{"formula": "reaction AlH(Me-amd)* → Al(Me-amd)* + H* on Al-terminated Ni2Al3(10-11)", "case": "Me-amd: N,N'-dimethylacetamidinate", "xc": "rev-vdW-DF2", "Al–H distance in the transition state, breaking bond [Å]": 2.72, "absolute value of the transition-state imaginary frequency, frozen slab [cm⁻¹]": 473, "Bader charge on the adsorbate in the transition state (net) [e]": -2.56, "ZPE(TS) − ZPE(reactant state) [eV]": -0.06}